1. parallel bilayer of GaS in AbbA AbbA stacking, in-plane lattice strained -2% along both axes, site letters run upward, cations lowercase and anions uppercase: r2SCAN+rVV10 (remark: not checked against measurements) energy relative to AbbA BccB stacking 57.92 meV per unit cell, interlayer spacing between the facing atomic planes 3.808 Å